formula & space group & method & result \\
\hline
MgNiCl4 & Imma & r²SCAN+U & distance to the next valence band of its spin 0.00 eV \\
FrGdZnTe3 & Cmcm & r²SCAN+rVV10 & distance to the next valence band of its spin 0.09 eV \\
RbAgCoBr5 & C2/c & r²SCAN+U+rVV10 & distance to the next valence band of its spin 0.00 eV \\
Na2CdMnBr6 & R3 & r²SCAN+U+rVV10 & distance to the next valence band of its spin 0.12 eV \\
La2PdScO6 & C2/m & r²SCAN & distance to the next valence band of its spin 0.82 eV \\
Rb4Pa3PuS12 & Im-3m & r²SCAN+rVV10 & distance to the next valence band of its spin 0.00 eV \\
LiTlReCl6 & P-31c & r²SCAN+rVV10 & distance to the next valence band of its spin 0.00 eV \\
Na2SrPuO4 & P2/m & r²SCAN & distance to the next valence band of its spin 0.14 eV \\
KNiBr3 & Pnma & r²SCAN+U+rVV10 & distance to the next valence band of its spin 0.00 eV \\
triclinic NaTiSi2O6 & - & r²SCAN+U & distance to the next valence band of its spin 0.00 eV \\
MgIn2IrO6 & R3 & r²SCAN & distance to the next valence band of its spin 0.22 eV \\
Gd4GaSbS9 & Aea2 & r²SCAN & distance to the next valence band of its spin 0.00 eV \\
La2CoPdO6 & R-3 & r²SCAN+U & distance to the next valence band of its spin 0.04 eV \\
Ba2Fe3F10 & P21/c & r²SCAN+U & distance to the next valence band of its spin 0.00 eV \\
GdHAt2 & P63/mmc & r²SCAN+rVV10 & distance to the next valence band of its spin 0.05 eV \\
PuTiF7 & P21 & r²SCAN & distance to the next valence band of its spin 0.00 eV \\
AgZnCo2F8 & Cmmm & r²SCAN+U & distance to the next valence band of its spin 0.06 eV \\
Rb3CdMn2Cl9 & P-3m1 & r²SCAN+U+rVV10 & distance to the next valence band of its spin 0.00 eV \\
TaNbVO6 & P-31c & r²SCAN+U & distance to the next valence band of its spin 0.00 eV \\
CsReBr4 & Pbca & r²SCAN+rVV10 & distance to the next valence band of its spin 0.00 eV \\
HgIr2O6 & C2/m & r²SCAN & distance to the next valence band of its spin 0.07 eV \\
Cs2CoCl4 & Pnma & r²SCAN+U+rVV10 & distance to the next valence band of its spin 0.00 eV \\
CuFeF5 & P-1 & r²SCAN+U & distance to the next valence band of its spin 0.20 eV \\
FeHfF6 & P-1 & r²SCAN+U & distance to the next valence band of its spin 2.10 eV \\
BiMnSe2I & C2/m & r²SCAN+rVV10 & distance to the next valence band of its spin 0.05 eV \\
MnMoO4 & Cmcm & r²SCAN+U & distance to the next valence band of its spin 0.00 eV \\
Na3CeI4Br2 & C2 & r²SCAN+U & distance to the next valence band of its spin 0.55 eV; distance to the valence top of the other spin 0.55 eV \\
TlPdF4 & C2/c & r²SCAN & distance to the next valence band of its spin 0.00 eV \\
Rb2CuPdF6 & I4/mmm & r²SCAN & distance to the next valence band of its spin 0.37 eV \\
Sr2CePuN4 & P2/m & r²SCAN & distance to the next valence band of its spin 0.11 eV \\
ZnMnPa2O8 & C2 & r²SCAN & distance to the next valence band of its spin 0.03 eV \\
HgVTeO6 & C2/c & r²SCAN & distance to the next valence band of its spin 0.00 eV \\